With r2SCAN, we obtain for InAu₁₄Ni (space group Amm2) a formation energy of -0.01 eV per atom.

Calculations on PtPdLa₂Ge₄ (space group Amm2) with r2SCAN yield a C44 of 53.1 GPa, a C55 of 51.9 GPa and a C66 of 39.1 GPa.

Calculations on Tm₄Te₄O₂₆S₄ (space group P1̄) with r²SCAN shifted to the HSE06 gap (remark: 4f levels left out) yield an energy at which direct absorption first reaches 1 per micrometre of 5.30 eV, a calculated blueshift of the absorption onset from the bandgap of 0.11 eV, an energy at which direct absorption first reaches 10 per micrometre of 5.45 eV, a coefficient of direct absorption for 589 nm light of 0.00 per μm and an ideal solar cell efficiency for a 0.5 μm thick absorber with direct absorption only of 0.0 %.

Calculations on Ta3NbV8 (space group P3m1) with r2SCAN yield a shortest V–V distance of 2.49 Å, a closest Ta–V contact distance of 2.89 Å and a closest Nb–V contact distance of 2.90 Å.